First-principles data

Q: What does rev-vdW-DF2 give for H loss from hfac* to give CF3C(O)CC(CF3)O* and H* on the (100) surface of rhodium (hfac: hexafluoroacetylacetonate) (remark: not checked against measurements)?
A: The ΔEr (each adsorbed species calculated separately) is -0.26 eV.

Q: What does HSE06 give for polar o-ZrO2 co-doped on the cation sublattice with Ge (6.25%) and Ti (6.25%) (zero external stress, one Zr28Ge2Ti2O64 SQS supercell, one domain, index 1 for the long axis and 3 for the polar axis, pointing along P relative to fluorite) (remark: not checked against measurements; the polar phase is strongly distorted; uncertain, as one strain is very soft)?
A: The 33 component of the piezoelectric strain tensor d is -6.1 pm/V, the 31 component of the piezoelectric strain tensor d is -15.4 pm/V, the 32 component of the piezoelectric strain tensor d is 2.4 pm/V, the 15 component of the piezoelectric strain tensor d is -21.8 pm/V and the 24 component of the piezoelectric strain tensor d is 12.0 pm/V.

Q: What does HSE06//r2SCAN+rVV10 give for the removal of one surface atom as CCl4(g) on diamond(111), with one H on each top C atom, after replacing 9.1 H per nm² by Cl (surface unit cell of 0.88 nm²) (remark: not checked against measurements; an upper bound)?
A: The ΔE_removal at the most favorable site found, with any ligands drawn from the surface is 6.05 eV.

Q: What does r2SCAN+rVV10 on rev-vdW-DF2 geometries give for an ordered monolayer of the carboxylic acid C5H10O2 (R-COOH → RCOO* + ½ H2, R = butyl) on bare (100) surface of TiC (packing density 4.29 molecules/nm², 2 per supercell) (remark: not checked against measurements)?
A: The reaction energy per molecule relative to the uncoated surface and gas-phase molecules (negative = favorable) is -1.32 eV and the Φ_bare is 4.55 eV.

Q: What does PW6B95-D3(BJ)//ωB97X-D3(BJ) give for gaseous RuO(OOH)F3?
A: The ΔE(singlet → triplet) is 30.2 kJ mol⁻¹.

Task: estimate the rev-vdW-DF2//r2SCAN+rVV10 result for the reaction O-H* + MgCp2 → O-Mg(C5H5)* + CpH (first ligand exchange) on hydroxylated α-Al2O3(0001), with 15.3 bridging OH per nm² (1.37 nm² cell) (remark: r2SCAN+rVV10 missed its lab check on barriers; a higher saddle may lie on the way; the path ends above the lowest product, and the step's own rise may be far lower).
Answer: overall reaction barrier, maximum energy rise from any state to a subsequent state, including product desorption 0.85 eV

Task: estimate the PBEsol result for diffusion of the interstitial B along the Σ11 (113)[1-10] symmetric tilt grain boundary in fluorite NiSi2 (remark: not checked against measurements; some host atoms leave their sites in the lowest form).
Answer: migration barrier along [33-2] 2.29 eV

Q: What does HSE06 give for a Si vacancy near the interface of SiO2 on Si(111) (3.8 Å into the Si from interface 2, at a site bonded to 4 Si) (remark: one site in one model; the defect moves or rebonds away from this site; a nearby site is lower; a lower state of another sort isn't counted; includes a wider rearrangement of the stack; this method missed its lab check; includes rebonding)?
A: The mass-weighted distortion ΔQ (+2/0) is 15.7 amu^½ Å.

Task: estimate the r2SCAN+rVV10 result for the band of the up-and-down vibration of H bonded to three Ru (one mode per cell) at the reacting site before the step C5H5* + H* → CpH (earlier: CpH dissociates at a bond to H) on pristine Ru(0001) slab (1.0 nm² supercell) (remark: such values missed their lab check in r2SCAN+rVV10).
Answer: harmonic vibrational frequency 1163 1/cm and vibrational wavenumber in the harmonic approximation with hydrogen exchanged for deuterium 826 1/cm

Q: What does r2SCAN give for an oxygen–molybdenum defect pair (O_i–Mo_In) in bixbyite In2O3 in Ia-3 (In site (6 × O, 2.13–2.23 Å), q = +3) (remark: such values missed their lab check, which had only other elements)?
A: The In 3d initial-state CLS (binding-energy scale, perfect-crystal reference) of one atom at a distance of 3.1 Å from the defect centre is 1.21 eV, the In 3d initial-state CLS (binding-energy scale, perfect-crystal reference) of one atom at a distance of 3.2 Å from the defect centre is 0.93 eV, the In 3d initial-state CLS (binding-energy scale, perfect-crystal reference) of one atom at a distance of 3.4 Å from the defect centre is 1.10 eV, the indium 3d initial-state core-level shift (CLS) in binding energy with respect to the pristine crystal, for the one atom with the lower value among 2 inequivalent types 3.9 Å from the center of the defect is 1.10 eV and the initial-state ΔEB(In 3d) w.r.t. perfect crystal (one atom at r = 3.9 Å from defect center, higher-valued of 2 site types at this r) is 1.30 eV.

Q: What does r2SCAN+rVV10 + harmonic transition-state theory on rescaled r2SCAN geometries and vibrations give for F_i diffusion in NbN in P-6m2 (∥ [001] (fastest axis), P_F2 = 1 bar, hypothetical dilute solid solution with no compound formed) (remark: not checked against measurements)?
A: The log10 permeability in atoms/(m·s) at 100 °C is -29.0, the log10 permeability in atoms/(m·s) at 400 °C is -8.1 and the log10 permeability in atoms/(m·s) at 800 °C is 1.6.

Task: estimate the r2SCAN+rVV10 result for the band of the umbrella of CH3 bonded to O (3 modes per cell) at the reacting site before the step O-H* + O-Hf(OMe)3* → (O)2Hf(OMe)2* + MeOH (earlier: Hf(OMe)4 monomer binds at O-H and loses OMe as MeOH) on OH-terminated amorphous SiO2 (4.1 OH nm⁻²) (1.5 nm² supercell) (remark: such values missed their lab check in r2SCAN+rVV10; one small patch, and a learned potential made the glass).
Answer: harmonic vibrational frequency of the band's lowest mode 1465 1/cm and harmonic frequency ω of the band's highest-frequency mode 1469 1/cm

Task: estimate the r2SCAN+rVV10 on r2SCAN geometries result for interstitial W in amorphous Ta3N5 (Fermi level at the middle of the band gap) (remark: not checked against measurements; a learned potential made the glass).
Answer: q of the most stable charge state 6 e

Q: What does ωB97M-V/C-PCM//B3LYP-D4 give for the cleavage of the Sn–O bond by H3PO4 in water for the Sn(OH)3-OSn(OH)3 cluster model of SnO2 (explicit solvation by 2 further H2O, 1 mol dm⁻³ etchant, mechanism in which the metal first coordinates the new ligand) (remark: this method missed its lab check; the change with temperature is unreliable; rough, as its top isn't a saddle; the metal has fewer neighbors than in many solids, so may react far more easily than its film; the metal may hold too few waters; ωB97M-V's barriers on metals are below measured ones; forms with a further bridge, which can be much lower, were left out)?
A: The log10 of the per-bond transition state theory rate in s⁻¹ at 80 °C in 1 M etchant is 4.2 and the log10 of the per-bond transition state theory rate in s⁻¹ at 160 °C in 1 M etchant is 5.9.

Q: What does rev-vdW-DF2 give for the reaction Ni(CH2CHCH2)2* → Ni(CH2CHCH2)* + CH2CHCH2* on Ni-terminated δ-Ni2Si(100) (axes b < a < c) precovered with 6.7 CH3 per nm² (1.05 nm² surface supercell) (remark: this method missed its lab check on clean surfaces' barriers; the layer rearranges into a higher form than its reference, and a lower one may exist; DFT didn't follow the whole path; it binds differently on the clean surface)?
A: The transition-state energy relative to that on the clean surface, both referenced to the gas phase is 3.77 eV.

Q: What does rev-vdW-DF2 give for solid Nd(C2H12B2N)3(thf) (C2H12B2N has SMILES [BH3-][N+]([BH3-])(C)C) (molecular crystal, space group Pca21, 8 formula units per primitive cell, an ordered model of a disordered crystal)?
A: The average Nd–O bond length is 2.514 Å, the average Nd–B bond length is 2.868 Å, the shortest intermolecular H···H distance is 1.91 Å, the shortest intermolecular C···H distance is 2.70 Å and the shortest intermolecular B···H distance is 2.89 Å.